DFT results

vdW-DF predicts that HfTiV₂Mo₈ (#25) (remark: doubtful: it includes the strain energy of another functional's geometry) has an energy relative to the composition-weighted average of TiV₃Mo₈ and Hf₃TiMo₈ in their P4̄m2 forms of 7.592 meV atom⁻¹.

DFT (r2SCAN) predicts that PrGeSi (#74) (remark: doubtful: it relaxed to a cell whose proportions differ from the given one's by over 8%) has a net spin moment of 0.81 Bohr magnetons per atom.

hybrid DFT (HSE06) predicts that a neutral nickel vacancy (V_{Ni}) (site 1 of 2) in MnNi₆Zn (#187) (simulation box of 24 atoms) has a DOS within ~0.4 eV of EF of 0.267 states/eV per atom, an electron spin polarization in an energy window around EF of -18.79 %, a cell spin magnetic moment of 24.14 Bohr magnetons and a highest spin moment of any atom of 4.013 Bohr magnetons.

mBJ predicts that substitutional cobalt on the tin site (Co_{Sn}) in tetragonal rutile tin dioxide (substituted fraction x = 1/8) has a cell spin magnetic moment of 1 Bohr magnetons and a highest spin moment of any atom of 1.222 Bohr magnetons.

DFT-PBEsol predicts that the (11-20) surface of HfPt2O6 (P-31m) (10.4 Å film) has a conduction band minimum below the vacuum level of 6.13 eV.

DFT (r2SCAN) predicts that AgH₃NBr (010) (#11) (5.9 Å thick film) has a computed smallest valence-to-conduction band gap at the same k-point of 3.033 eV.

DD-RSH-CAM predicts that Zr substituting for Hf in HfTiSi2O8 (Pm) (1 in 4) has a computed widest band gap in the vicinity of the Fermi level of 5.047 eV and a computed energy separation between the highest filled and lowest empty states of 5.047 eV.

DFT (r2SCAN) gives substitutional bromine on the selenium site (Br_{Se}) in BeAg₂SiSe₄ (#82) (substituted fraction x = 1/16) a cell spin magnetic moment of 1 Bohr magnetons and a highest spin moment of any atom of 0.300 Bohr magnetons.

N12 predicts that the (11-20) surface of Pd2AgCuIn (R3m) (8.7 Å film) (remark: doubtful: the cells may differ in a second way, such as a distortion that only some of them made, so their differences needn't come from the stated change) has a work function φ of 3.93 eV.

PET-MAD-S 1.6 (machine-learned potential) gives a neutral aluminum vacancy (V_{Al}) in CaMgAl₄ (#216) (48-atom supercell, elemental reference states) an E_form of 1.07 eV.

MACE-MPA-0 (machine-learned potential) gives RhBiSe (#198) an average volume per atom of 21.8 Å3/atom.

mBEEF gives a neutral Bi-on-Li antisite in LiSn2BiSe4 (P2/m) (32-atom cell, from the pure elements) (remark: doubtful: it includes the strain energy of another functional's geometry) an E_form of 2.73 eV.

DFT-PBEsol predicts that Na₄InBr₅ (110) (#87) (13.5 Å thick film) has a conduction band minimum below the vacuum level of 1.79 eV.

DFT-PBEsol gives a (101) film of W2Cr (about 12 Å thick ({310} on the underlying cubic axes)) a DOS within ~0.2 eV of EF of 0.764 states/eV per atom.

LDA (VWN) gives hcp tin (101̄1) (#194) (10.2 Å thick film) (remark: doubtful: it includes the strain energy of another functional's geometry) a surface energy per unit area of 0.50 J/m2. When Sn (phase not stated) is measured, the mean surface energy is 0.685 J/m² (at high temperature, zero creep).

DFT-PBEsol predicts that Cd₂ZnHg₃S₅Te (#1) has an energy relative to the composition-weighted average of Cd₂Zn₄S₅Te and Cd₂Hg₄S₅Te in their P3 forms of -0.616 meV atom⁻¹.

DFT-PBEsol predicts that CuZn₂GaTe₄ (#121) has a computed widest band gap in the vicinity of the Fermi level of 0.694 eV and a computed energy separation between the highest filled and lowest empty states of 0.694 eV.

HISS gives neutral antisite boron on the nitrogen sublattice (B_{N}) in SrRh₂B₂N (#139) (simulation box of 30 atoms) a DOS within ~0.4 eV of EF of 0.196 states/eV per atom.

r²SCAN+D3(BJ)+SOC predicts that MgYSc₄ (#123) (remark: doubtful: it includes the strain energy of another functional's geometry) has a formation enthalpy of 0.03 eV/atom.

hybrid DFT (HSE06) predicts that a neutral Ta vacancy in TaNb2WC3 (R3m) (28-atom cell) has a DOS within ~0.4 eV of EF of 0.324 states/eV per atom.

DFT (r2SCAN) gives Hf₃NbCN₂ (#44) a DOS within ~0.2 eV of EF of 0.415 states/eV per atom.

HSEsol gives a neutral W-on-Nb antisite in NbW3 (P42/mmc) (32-atom cell) a DOS within ~0.4 eV of EF of 0.507 states/eV per atom.

DFT (r2SCAN) predicts that a neutral nickel vacancy (V_{Ni}) in CaNi₄Al₈ (#12) (simulation box of 26 atoms) has an average outward movement of the atoms coordinating the defect site of 0.006 Å and a max. displacement of host atoms of 0.059 Å.

vdW-DF-cx predicts that neutral oxygen at an interstitial site (Oᵢ) in Mg₁₄SiSb (#187) (simulation box of 32 atoms) has a DOS within ~0.4 eV of EF of 0.338 states/eV per atom.

DFT (r2SCAN) predicts that Ru₄NiGe₅ (#12) has a lattice parameter a of 12.63 Å, a unit-cell edge length b of 4.260 Å, a unit-cell parameter c of 5.212 Å, a density of 10.15 g/cc, a mean nearest-neighbour distance of 2.574 Å and a β (conventional cell) of 105.4 degrees.

HISS gives the (010) surface of MgAgCl3 (P21/m) (13.0 Å film) a computed smallest valence-to-conduction band gap at the same k-point of 5.048 eV.

PBEsol+D3(BJ) gives the (100) surface of Na2AgCl3 (Immm) (7.9 Å film) a conduction band minimum below the vacuum level of 3.02 eV.

r²SCAN+SOC gives the (010) surface of Ca3Sc2HfAs6 (C2/m) (11.8 Å film) (remark: doubtful: it includes the strain energy of another functional's geometry) a surface energy per unit area of 0.82 J/m2.

DFT (r2SCAN) predicts that Ti₅V₃C₂N₂ (010) (#8) (10.2 Å thick film) has a mean nearest-neighbour distance of 2.019 Å, a vertical distance between the film's topmost and bottommost nuclei of 9.616 Å and a smallest interatomic separation of 1.972 Å.

PET-OMat-S (machine-learned potential) predicts that Pb substituting for Ag (next to 6 Al and 3 Y) in YAgAl (P31m) (1 in 9) has a ΔE_sub of 0.98 eV.

DFT-PBEsol gives neutral antisite zirconium on the hafnium sublattice (Zr_{Hf}) in Ca₂HfZrSb₄ (#10) (simulation box of 32 atoms) a DOS within ~0.4 eV of EF of 0.281 states/eV per atom.

vdW-DF2 gives O substituting for N (site 4 of 6) in HfZr4MoN6 (P3m1) (1 in 24) a DOS within ~0.4 eV of EF of 0.442 states/eV per atom.